Zr<sub>4</sub>Rh<sub>4</sub>Bi<sub>3</sub>Sb (P-43m) by DFT-PBEsol → longitudinal wave velocity of the polycrystalline aggregate 4.701 km/s, transverse wave speed c<sub>T</sub> in a polycrystalline solid 2.449 km/s, θ<sub>D</sub> from elastic constants 294.9 K
La<sub>2</sub>EuCaMg<sub>2</sub> (I4/mmm) by DFT-PBEsol → average volume per atom 33.0 Å3/atom
Ga<sub>5</sub>P<sub>3</sub>Se<sub>3</sub> (Pmm2) by DFT-r2SCAN → hole effective mass (harmonic mean over directions) 0.626 m_e
SnCSi (Imm2) by DFT (LDA) → density of states N(E) averaged over approximately E<sub>F</sub> ± 0.2 eV 0.172 states/eV per atom
InGaSTe<sub>2</sub> (Cc), ε<sub>biax</sub> = -1% in the (001) plane by evGW@r2SCAN → calculated direct band gap 2.544 eV
FeB-type lanthanum monosilicide by PBEsol+SOC (remark: doubtful: it includes the strain energy of another functional's geometry) → ΔH<sub>f</sub> -0.77 eV per atom [observed: formation enthalpy = -130 kJ/mol (298 K)]
SrZn2AgGa (I4mm) by DFT-r2SCAN → density of states N(E) averaged over approximately E<sub>F</sub> ± 0.2 eV 0.452 states/eV per atom, direction-averaged Drude plasma frequency 5.376 eV, ω<sub>p</sub> (basal plane) 5.337 eV, ω<sub>p</sub> ∥ c 5.452 eV, ρ<sub>0λ</sub> averaged over transport directions 13.26 10⁻¹⁶ Ω m², product of resistivity and electron mean free path in the ab plane 12.29 10⁻¹⁶ Ω m²
BeAg2PbS4 (I-4, No. 82) by DFT-PBEsol → ΔH<sub>f</sub> -0.34 eV per atom